Crystal  Case  Theory  Remark  Solution energy (taking up bixbyite In2O3 and giving off rutile TiO2) [eV per In]
freestanding (110)-oriented rutile TiO2 (P42/mnm) film 6 cation layers thick  2×1 cell, bare, 2 In_Ti + 1 V_O per 38 Å² cell, dopants in the second cation layer  one-shot HSE06 on r2SCAN+rVV10 orbitals and geometries  not checked against measurements  1.056